First-principles data

DFT-PBE predicts that VCo₂NiSi₂ (space group No. 31) (at 6 GPa) has an average volume per atom of 11 Å^3/atom.

DFT-r2SCAN gives ordered Cd₀.₅Zn₀.₅S (space group No. 156) (-2% biaxial strain in the (11-20) plane) a calculated minimum vertical band gap of 1.973 eV.

SevenNet-0 (machine-learned potential) predicts that ZrSi₂C₃ (space group No. 156) has a ΔHf of -0.1 eV per atom.

DFT-PBE predicts that Sn₂GeTe₃ (space group No. 164) (+0.8% uniaxial strain along [1-100]) (remark: doubtful: the gap is so narrow that the bands may be crossed or inverted) has a calculated minimum vertical band gap of 0.124 eV.

DFT-PBEsol gives LiAsF₆ (space group No. 148) a calculated band gap of 5.3 eV.

GFN1-xTB (tight binding) predicts that a 2D sheet of TiPt₂S₂Se₄ (remark: doubtful) has an effective mass of electrons of 4.91 m0.

SevenNet-l3i5 (machine-learned potential) gives IrAuCd₄Al₂ (space group No. 160) a ΔHf of -0.1 eV per atom.

GW (G₀W₀@LDA) predicts that NbFeSb half-Heusler has a calculated minimum vertical band gap of 0.806 eV.